DFT results

Calculations on Ta₂O₅ [C2/m, no. 12] with r2SCAN yield a magnetic moment of 0.00 μB/atom. With r²SCAN+rVV10, we obtain for RePdP₂ [Pnnm, no. 58] a magnetic moment of 0.00 μB/atom. With r2SCAN, we obtain for Pd₂CuHg [P4/mmm, no. 123] a magnetic moment of 0.00 μB/atom. Calculations on Gd3O4 [Pmn21] with r2SCAN yield a magnetic moment of 0.00 μB/atom. Calculations on Ca4C3 [P-1] with r2SCAN (remark: the magnetic order is undecided) yield a magnetic moment of 0.07 μB/atom. With r²SCAN+U, we obtain for Cu₃WO₅ [Pc, no. 7] (remark: the magnetic order is undecided) a magnetic moment of 0.11 μB/atom. With r²SCAN+rVV10, we obtain for WMnFe₃Ge [Amm2, no. 38] (remark: the magnetic order is undecided) a magnetic moment of 0.00 μB/atom. With r2SCAN, we obtain for CsTaS4 [Cm] a magnetic moment of 0.00 μB/atom. With r2SCAN, we obtain for antiperovskite FeCo₃N a magnetic moment of 1.60 μB/atom. Calculations on CoSc2ZrO6 [Pna21] with r²SCAN+U yield a magnetic moment of 0.00 μB/atom. With r²SCAN+U+rVV10, we obtain for BiV₃O₆ [P2₁/c, no. 14] a magnetic moment of 0.00 μB/atom. With r2SCAN, we obtain for K₆Be₄O(CO₃)₆ [R3̄, no. 148] a magnetic moment of 0.00 μB/atom. Calculations on Ta₂B [I4/mcm, no. 140] with r2SCAN yield a magnetic moment of 0.00 μB/atom. Calculations on Cu₅MnFe₄In₁₀O₂₅ [Amm2, no. 38] with r²SCAN+U (remark: the magnetic order is undecided) yield a magnetic moment of 0.09 μB/atom. Calculations on Co₂GaTaS₆ [I4₁/amd, no. 141] with r²SCAN+rVV10 yield a magnetic moment of 0.14 μB/atom. Calculations on Zn₃Be₂O₅ [P2₁, no. 4] with r2SCAN yield a magnetic moment of 0.00 μB/atom. With r2SCAN, we obtain for Ag₃Sn₆As [P2/m, no. 10] a magnetic moment of 0.00 μB/atom. Calculations on Ni3Pd13Te2 [P321] with r2SCAN (remark: the magnetic order is undecided) yield a magnetic moment of 0.23 μB/atom. With r2SCAN, we obtain for Ti₂ReAl [Cmcm, no. 63] a magnetic moment of 0.00 μB/atom. With r2SCAN, we obtain for reidite (ZrSiO4) [I41/a] a magnetic moment of 0.00 μB/atom. Calculations on Ti₄Mn₄AlH₂ [Cmcm, no. 63] with r2SCAN (remark: the magnetic order is undecided) yield a magnetic moment of 0.65 μB/atom. With r2SCAN, we obtain for TiW₃Si₂ [Fdd2, no. 43] a magnetic moment of 0.00 μB/atom. With r²SCAN+U+rVV10, we obtain for CsMn₄NCl₆ [Pm, no. 6] a magnetic moment of 0.00 μB/atom. With r2SCAN, we obtain for Li₂RuNbO₆ [P2/c, no. 13] a magnetic moment of 0.00 μB/atom.